Computed values

| Crystal | System | Method | Closest Cl···Mo contact, Cl of the molecule to Mo of the surface [Å] | Closest Al···Mo contact, Al of the molecule to Mo of the surface [Å] | Vertical position of the precursor's Al atom relative to the topmost non-hydrogen atom of the unperturbed layer, positive above [Å] | Adsorbate net charge from Bader analysis [e] |
|---|---|---|---|---|---|---|
| bare (110) face of molybdenum | AlCl3 adsorbed on a full inhibitor layer of aniline (bound by aniline → C6H6N* + ½ H2; 2.6 per nm²), less one molecule per cell,, 1.54 nm² periodic slab model | r2SCAN+rVV10 | 2.65 | 2.58 | -0.1 | -0.53 |